HSE06 run on MnAgNaTe2 (Cm, monoclinic) finished: net spin moment = 0.00 μB per atom
PBEsol run on AuCs5O2Se (P4/mmm, tetragonal) (remark: without LO-TO splitting) finished: maximum zone-center phonon frequency (no LO-TO splitting) = 584 cm⁻¹
HSE06 run on CoPtNi2Al4 (P4mm) finished: net spin moment = 0.18 μB per atom
r2SCAN run on In4CuAu2 (C2/m, monoclinic), at 1 GPa finished: near-Fermi-level density of states (DOS, window half-width ≈ 0.2 eV) = 0.356 states/eV per atom